Calculated properties

monoclinic ordered In$_{0.6}$Ga$_{0.4}$Te (No. 12), Fe$_\text{Ga}$ center, substitution level 1/6 by MACE-MPA-0 (machine-learned potential) -> substitutional energy 1.06 eV
Nb4Ni (Fmmm) by DFT (PBEsol) -> mean density of states in a window of roughly ±0.2 eV centred on E$_F$ 0.987 states/eV per atom
tetragonal MnNi$_2$Zn(1 0 0) slab (No. 139), slab thickness = 7.5 Å by HSE06 hybrid DFT -> calculated energy band gap 0.00 eV
monoclinic Ag$_6$AsPSe$_8$ (No. 6) by GW (G0W0@r2SCAN) -> calculated energy band gap 1.05 eV
tetragonal Fe$_3$PtNi$_2$ (No. 123) by SevenNet-0 (machine-learned potential) -> formation energy -0.04 eV/atom
cubic RhNiCuZn(1 1 0) slab (No. 216), slab thickness = 4.1 Å by DFT (PBEsol) -> work function Φ 4.89 eV
orthorhombic GdRhSi (No. 62) by HSE06 hybrid DFT -> calculated energy band gap 0.00 eV
monoclinic Ti$_{10}$VSb$_5$ (No. 5), neutral antisite vanadium on the Sb sublattice (next to 10 Ti), 32-site supercell by DFT-LDA -> mean density of states in a window of roughly ±0.4 eV centred on E$_F$ 1.085 states/eV per atom
rhombohedral Hf$_2$InC (hafnium indium carbide) (No. 160), (11$\bar{2}$0) surface plane, slab thickness = 6.6 Å by HSE12s -> work function Φ 3.50 eV
monoclinic Sc$_4$BiAs$_2$ (No. 11), Sb$_\text{Bi}$ center, substitution level 1/4 by DFT (PBEsol) -> mean density of states in a window of roughly ±0.4 eV centred on E$_F$ 0.642 states/eV per atom
Fe2Ir2O7 (Fd-3m) by DFT (PBEsol) (remark: not the ground state) -> density 8.921 g/cm³, average distance from each atom to its closest neighbor 1.989 angstrom, cell length a 9.675 angstrom, mean interatomic distance between iron and its 8 nearest neighbouring atoms 2.221 angstrom
monoclinic Na$_3$Cu$_2$SbO$_6$ (No. 12), Ag$_\text{Cu}$ center, substitution level 1/6 by r2SCAN+D4 (remark: not the ground state) -> net magnetic moment of the simulation cell (spin only) 4 μB, maximum spin magnetic moment on a single atom 0.664 μB